{"compound": "W2S3Se", "space_group": "Cm", "system": "ultrathin sheet, 2 monolayers", "method": "HSE06 hybrid DFT", "remark": "doubtful", "E_vac − E_CBM [eV]": 3.3}
{"compound": "hexagonal La2O3", "space_group": "P-3m1", "system": "As substituting for O (4-fold site), 1 in 18", "method": "GGA-PBE", "net spin magnetic moment per cell [μB]": 1, "maximum atom-resolved spin moment [μB]": 0.390}
{"compound": "Al5As4Sb", "space_group": "R3m", "method": "GGA-PBEsol", "formation energy per atom [eV atom⁻¹]": -0.3}
{"compound": "Hf4N3", "space_group": "I4/mmm", "system": "(100) surface, 9.0 Å film", "method": "GGA-PBEsol", "electronic DOS in a window of about ±0.2 eV centered on the Fermi energy [states/eV per atom]": 0.599}
{"compound": "Tl3Br2I", "space_group": "P-6m2", "system": "(11-20) surface, 6.8 Å film", "method": "r2SCAN meta-GGA", "E_vac − E_CBM [eV]": 2.9}
{"compound": "InGa2Al2As5", "space_group": "Imm2", "system": "gallium-site tin (SnGa) (site 2 of 2), 1 out of 6", "method": "GGA-PBE", "lattice parameter along the a axis [Å]": 4.170, "lattice parameter b [Å]": 4.142, "c [Å]": 29.40, "mean distance between the dopant and its 4 nearest neighbours [Å]": 2.695, "relative change in mean atomic volume [%]": 2.589}
{"compound": "hafnium diselenide", "space_group": "P6_3/mmc", "system": "ultrathin sheet, 1-layer-thick film", "method": "GGA-PBE", "E_vac − E_CBM [eV]": 5.5}
{"compound": "Ag3Pd", "space_group": "Pm-3m", "system": "(111) slab, 7.1 Å thick", "method": "GGA-PBE", "vacuum work function [eV]": 4.6}
{"compound": "MoSeTe", "space_group": "Pmma", "method": "HSE06@PBE", "computed minimum vertical band gap [eV]": 1.249}
{"compound": "monoclinic copper(II) fluoride", "method": "r²SCAN+D3(BJ)", "electronic DOS in a window of about ±0.2 eV centered on the Fermi energy [states/eV per atom]": 0.727}
{"compound": "Fe2PtCo", "space_group": "Pmmm", "method": "EAM (force field)", "average volume per atom [Å³ per atom]": 12}
{"compound": "phosphorus", "system": "ultrathin sheet", "method": "DFT-LDA", "computed largest eigenvalue gap in the neighborhood of the Fermi level [eV]": 1.716, "computed ε(lowest unoccupied) − ε(highest occupied) [eV]": 1.716}
{"compound": "Ti2N2O", "space_group": "Cc", "system": "(010) slab, 5.2 Å thick", "method": "MACE-MPA-0 (machine-learned potential)", "γ_surf [J/m²]": 1.3}
{"compound": "NbMoCN", "space_group": "P3m1", "method": "SevenNet-0 (machine-learned potential)", "lowest ω_opt(Γ) (< 0 if imaginary) [1/cm]": 71.28}
{"compound": "WMo2TaN4", "space_group": "P-6m2", "system": "Sn substituting for Mo, 1 in 8", "method": "PET-OMat-S (machine-learned potential)", "ΔE_sub [eV]": 3.8}
{"compound": "Li11Mg", "space_group": "P-6m2", "system": "neutral magnesium-on-lithium antisite defect (MgLi) (site 1 of 6), cell size N_atoms = 48", "method": "GGA-PBE", "electronic DOS in a window of about ±0.4 eV centered on the Fermi energy [states/eV per atom]": 0.425}
{"compound": "VTaNbC3", "space_group": "Imm2", "system": "(010) slab, 8.7 Å thick", "method": "GGA-PBEsol", "γ_surf [J/m²]": 1.6}
{"compound": "H3OF", "space_group": "Pnma", "system": "ultrathin sheet, 1-layer-thick film", "method": "SevenNet-0+D3(BJ) (machine-learned potential)", "cleavage energy [J/m²]": 0.2}
{"compound": "cesium hexafluorosilicate", "space_group": "Fm-3m", "system": "(110) slab, 9.4 Å thick", "method": "HSE06@PBE", "computed minimum vertical band gap [eV]": 8.543}
{"compound": "MoVS2Se2", "space_group": "P3m1", "system": "neutral molybdenum-on-selenium antisite defect (Mo_Se) (next to 3 V), pure-element reservoirs, 24-atom supercell", "method": "DFT-LDA", "remark": "doubtful: it includes the strain energy of another functional's geometry", "energy of formation [eV]": 3.0}
{"compound": "Ni4TiGeO8", "space_group": "F-43m", "method": "GGA-PBEsol", "remark": "not the ground state", "computed largest eigenvalue gap in the neighborhood of the Fermi level [eV]": 0.505, "computed ε(lowest unoccupied) − ε(highest occupied) [eV]": 0.505}
{"compound": "BaSrHfTaO6", "space_group": "F-43m", "method": "GGA-PBE", "lattice parameter along the a axis [Å]": 8.258}
{"compound": "LaB5C", "space_group": "P4mm", "system": "carbon-site nitrogen (NC), 1 out of 4", "method": "GGA-PBE", "lattice parameter along the a axis [Å]": 4.183, "c [Å]": 3.929, "mean distance between the dopant and its 5 nearest neighbours [Å]": 1.690, "relative change in mean atomic volume [%]": 0.251}
{"compound": "Ta3NbC3Si", "space_group": "Immm", "system": "neutral carbon vacancy (VC) (next to 2 Nb and 4 Ta), pure-element reservoirs, 32-atom supercell", "method": "GGA-PBE", "energy of formation [eV]": 0.5}